Calculated properties

1. V_O containing one H in amorphous In_4Sn_1Zn_1O_x, 11 sites able to capture electrons sampled, EF − E_CBM = 0: HSE06 (remark: a learned potential made the glass; not checked against measurements) fraction of sites with thermodynamically stable charge state +1 100 %
2. O vacancy with one H inside, in amorphous InLaO (cation ratio In:La = 5:1), 5 sites able to capture electrons sampled, EF − E_CBM = 0: HSE06 (relaxed in HSE06) (remark: a learned potential made the glass; not checked against measurements) fraction of sites with thermodynamically stable charge state +1 100 %